DFT results

Formula & Symmetry & Functional & Lowest optical phonon at the zone centre (negative if imaginary) [cm⁻¹] \\
\hline
Ni2CdCa2 & Immm & DFT (r2SCAN) & 101.5 \\